Calculated properties

c-boron nitride, O-for-N substitution, charge 0, spin 1/2, about Td symmetry, nucleus: B with 4 N at 1.56 to 1.58 Å, 2.49 Å from the atom with the most spin, mean of 12 alike; DD-PBE0 on HSE06 geometries (remark: this charge is never the stable one; may not be the lowest state of this charge; not fully relaxed; the cell is far too small for this state); isotropic ¹¹B hyperfine coupling a: 0.41 MHz; axial ¹¹B hyperfine coupling b (A∥ = a + 2b): 0.34 MHz; quadrupole coupling eQVzz/h of ¹¹B: 0.28 MHz; net spin on the atom (in its Voronoi cell): 0.008 electrons